Simulation summary

Task: estimate the r2SCAN result for an O atom (bonded to 1 In, 1 Ga and 2 Zn; 2.65 Å from the defect) at an O vacancy holding one H (charge -1; as H on metal; the missing O was bonded to 2 Ga and 1 Zn; nearest metals Zn at 1.4 Å, Ga at 1.4 Å, Ga at 2.0 Å, Zn at 3.4 Å and Zn at 3.7 Å) in a-InGaZnO₄ model prepared by cooling at 3 K/ps (remark: such values missed their lab check; a learned potential made the glass; it may ionize in a larger cell; metals trap two of the electrons, and in HSE06 such forms are almost never as stable as charge +1).
Answer: NQCC C_Q for ¹⁷O -3.54 MHz and η (EFG) 0.56